According to DFT (PBEsol), the band of the bend of OH bonded to Si (mixed with the Si-O stretch of OH bonded to Si; motion of the slab's own bonds; the higher in wavenumber of 2 such; one mode per cell) at the reacting site after the step O-H* + HfCl4 → O-HfCl3* + HCl on amorphous SiO2 with a surface OH density of 4.1 nm⁻² (A_cell = 1.5 nm²) (remark: not checked against measurements; one small patch, and a learned potential made the glass; the product may have lower forms; rough, from few k-points) has an absolute IR intensity A per cell (E ∥ surface, both directions summed) of 280 km/mol.